First-principles data

Zn vacancy with added 2 H near the interface of amorphous Al2O3 on ZnO(11-20), depth in ZnO = 2.3 Å, relative to interface 1 by DFT-r2SCAN (remark: one site in one model; a metastable level in HSE06; the same calculation in HSE06 missed its lab check) -> E_t − E_v (+2/+1), ZnO 0.08 eV